Q: What does r2SCAN with HSE06 band edges + a polaron self-interaction correction give for Sr_Ti in rutile titanium(IV) oxide (remark: a charge may not be stable)?
A: The E_ZPL (electron capture, initial charge -1) is 3.10 eV, the relaxation energy for electron capture in charge state -1 is 1.01 eV, the mean phonon energy Eph for capture of an electron by the -1 charge state is 62 meV, the lower bound on the HR factor for electron capture at charge -1 is 16.3, the classical electron capture barrier for charge state -1 is 1.08 eV and the emission linewidth at 300 K for electron capture by the -1 charge state is 0.65 eV.

Task: estimate the DD-RSH-CAM result for Fe_i in hafnium zirconate (P-1) (ordered alloy) (remark: a lower state may be missing; this method missed its lab check on levels).
Answer: E_ZPL (electron capture, initial charge +3) 4.61 eV, relaxation energy for electron capture in charge state +3 1.54 eV, mean phonon energy Eph for capture of an electron by the +3 charge state 83 meV, lower bound on the HR factor for electron capture at charge +3 18.6, classical electron capture barrier for charge state +3 1.54 eV and peak photon energy emitted if electron capture by the +3 charge state is radiative 3.07 eV

Q: What does DD-RSH-CAM give for Pd_i in rutile tin(IV) oxide (remark: a lower state may be missing; this method missed its lab check on levels)?
A: The E_ZPL (hole capture, initial charge +2) is 2.11 eV, the dFC (hole capture, initial charge state +2) is 1.29 eV, the mean phonon energy ħω for hole capture at q = +2 is 53 meV, the lower bound on the Huang–Rhys factor S for hole capture in charge state +2 is 24.5, the crossing-point barrier for nonradiative multiphonon hole capture by the center in charge state +2 is 0.13 eV and the luminescence band maximum for radiative capture of a hole by the defect with charge +2 is 0.82 eV.

Q: What does HSE06 give for Cu on B's site in h-BN (P63/mmc) (remark: this method missed its lab check on levels)?
A: The E_ZPL (hole capture, initial charge -1) is 2.81 eV, the dFC (hole capture, initial charge state -1) is 0.40 eV, the mean phonon energy ħω for hole capture at q = -1 is 131 meV, the crossing-point barrier for nonradiative multiphonon hole capture by the center in charge state -1 is 3.62 eV, the luminescence band maximum for radiative capture of a hole by the defect with charge -1 is 2.41 eV and the emission bandwidth at 300 K for hole capture by a center of charge -1 is 0.54 eV.

Task: estimate the DD-RSH-CAM result for Zn on Si's site in 3C-SiC (F-43m) (remark: a charge may not be stable).
Answer: E_ZPL (electron capture, initial charge 0) 1.47 eV, relaxation energy for electron capture in charge state 0 0.31 eV, mean phonon energy Eph for capture of an electron by the 0 charge state 67 meV, lower bound on the HR factor for electron capture at charge 0 4.7, classical electron capture barrier for charge state 0 1.09 eV and peak photon energy emitted if electron capture by the 0 charge state is radiative 1.16 eV

Q: What does r2SCAN with HSE06 band edges give for Y_C in cubic diamond (carbon) (remark: not converged with the cell's size; this method missed its lab check on levels)?
A: The E_ZPL (electron capture, initial charge 0) is 2.81 eV, the relaxation energy for electron capture in charge state 0 is 0.33 eV, the mean phonon energy Eph for capture of an electron by the 0 charge state is 71 meV, the lower bound on the HR factor for electron capture at charge 0 is 4.7, the classical electron capture barrier for charge state 0 is 4.61 eV and the emission linewidth at 300 K for electron capture by the 0 charge state is 0.39 eV.